a-SiO₂ slab with 4.1 surface OH per nm², reaction Ru(PhEt)(Et-chd) → Ru(PhEt)* + Et-chd (Ru(PhEt)(Et-chd) = (1-ethyl-1,4-cyclohexadiene)(ethylbenzene)ruthenium) at a full inhibitor layer of acetic acid (bound by AcOH + OH* → C2H3O2* + H2O; 3.4 per nm²), less one molecule per cell,, 1.45 nm² cell, gas at 10 Pa / transition-state theory on HSE06-D3(BJ)//r2SCAN+rVV10 (remark: not checked against measurements; crowded by its periodic images; from a constrained structure, not a true saddle; one patch of a glass that a learned potential made; the constraint may raise the top; the slab has a lower form; the true top may be higher; with estimated vibrations) / Arrhenius activation energy Ea with the adsorbed state as initial state, T = 250 °C 2.65 eV / log10 of the first-order rate constant for reaction of the adsorbed species, in s⁻¹, at 250 °C -12.4